pyrite-type lead(IV) oxide (001) [#205], 10.8 Å film by MACE-MPA-0 (machine-learned potential) → E_surf 0.78 J m-2
Zn3S2Se [P3m1], (11-20) surface, 7.7 Å film by Stillinger-Weber (force field) → E_surf 1.09 J m-2